First-principles data

Ag3In2Sn2 [I4mm], -1% biaxial strain in the (001) plane by PBEsol -> strain along the (001) plane normal 1.851 %
tetragonal Ag$_{3}$CuS$_{2}$ [I4$_{1}$/a, no. 88], -1.6% biaxial strain in the (001) plane by r2SCAN -> strain along the (001) plane normal 1.610 %
gamma''-NbNi$_{3}$, -1.5% biaxial strain in the (001) plane by r2SCAN -> strain along the (001) plane normal 1.562 %
Y4Hf3 [I4/mmm], +3% biaxial strain in the (001) plane by r2SCAN -> strain along the (001) plane normal -4.435 %
tetragonal CoPt$_{2}$ [I4/mmm, no. 139], +2% biaxial strain in the (001) plane by PBEsol -> strain along the (001) plane normal -2.244 %
chalcopyrite ZnSnP2 [I-42d], +1% biaxial strain in the (001) plane by HSE06 -> strain along the (001) plane normal -0.936 %
tetragonal Zr$_{4}$Pd$_{4}$In$_{2}$BiSb [I$\bar{4}$, no. 82], +1% biaxial strain in the (001) plane by HSE06 -> strain along the (001) plane normal -0.954 %
tetragonal NiCu$_{6}$Zn [P4/mmm, no. 123], -0.75% biaxial strain in the (001) plane by r2SCAN -> strain along the (001) plane normal 1.101 %
W2Fe6SiGe3 [I4mm], +1.2% biaxial strain in the (001) plane by r2SCAN -> strain along the (001) plane normal -1.032 %
tetragonal SrCu$_{2}$Se$_{4}$ [I4$_{1}$/a, no. 88], +2.4% biaxial strain in the (001) plane by r2SCAN -> strain along the (001) plane normal -2.362 %
Ti6ZnSn [P4/mmm], -1.5% biaxial strain in the (001) plane by r2SCAN -> strain along the (001) plane normal 1.591 %
SiSn [I-4], -0.8% biaxial strain in the (001) plane by HSE06 -> strain along the (001) plane normal 0.641 %
Hf5Os4Co [P4/mmm], -3% biaxial strain in the (001) plane by PBEsol -> strain along the (001) plane normal 3.529 %
triclinic Zr$_{10}$CrW [P$\bar{1}$, no. 2], +0.8% biaxial strain in the (001) plane by r2SCAN -> strain along the (001) plane normal -0.818 %
BaCaCuZn4Ge3 [P-4m2, No. 115], (001) biaxial strain, ε = +1.5% by r2SCAN -> strain along the (001) plane normal -1.578 %
tetragonal NaCaIrH$_{6}$ [P4/nmm, no. 129], +0.8% biaxial strain in the (001) plane by HSE06 -> strain along the (001) plane normal -0.401 %